Compound; Functional; Remark; Result
single W adatom on Ru(0001) covered by one pseudomorphic Al layer; r2SCAN+rVV10; "not checked against measurements; functionals disagree on its spin; the added element's arrangement is assumed"; adatom migration barrier for hopping in the most favorable direction 0.271 eV
single Mo adatom on the Cu(100) surface alloy with 25 at.% Si in the outermost layer; RPBE; "not checked against measurements; the adatom is metastable, as it's lower once it enters or rearranges the surface; functionals disagree on its spin; the added element's arrangement is assumed"; "adatom migration barrier for hopping in the most favorable direction 0.969 eV; activation energy for adatom exchange with a surface atom 0.046 eV"
single Ru adatom on a pseudomorphic Ru overlayer one atomic layer thick on Mo(110); r2SCAN+rVV10; "not checked against measurements; the search for paths was incomplete; a lower route may have been missed; it may sink or react before it hops; probably depends on the cell's size; the added element's arrangement is assumed"; "adatom migration barrier for hopping in the most favorable direction 0.457 eV; activation energy for surface diffusion by hopping, second-lowest-barrier direction 0.616 eV; activation energy for adatom exchange with a surface atom 0.121 eV"